First-principles data

PBE+D3(BJ) predicts that a two-dimensional crystal of monoclinic NbScP2Br2 [#6] (1-layer slab) has a mean distance to the closest neighbouring atom of 2.511 Å, a separation of the outermost nuclei along the surface normal of 3.158 Å, an a-axis length of 3.641 Å and a unit-cell parameter b of 6.585 Å.
GGA-PBE predicts that antiperovskite InSc3N has a density of states N(E) averaged over approximately E_F ± 0.4 eV of 0.463 states/eV per atom.
GGA-PBE predicts that scheelite-type LuVO4 [I41/a] has a heat of formation of -3.02 eV/atom.
GGA-PBE gives a neutral P vacancy (next to 6 Os and 3 Ti) in TiOsP [P31m] (27-atom cell) a density of states N(E) averaged over approximately E_F ± 0.4 eV of 0.522 states/eV per atom.